DFT results

At the r2SCAN level, defect complex of an oxygen vacancy and an added fluorine atom near the a-HfO₂/a-In₂O₃ heterointerface (6.5 Å into the amorphous In2O3 from interface 1) (remark: one site in one model; shallow levels aren't counted) shows a stable charge q between the valence and conduction band edges of a-In₂O₃ of 1 e.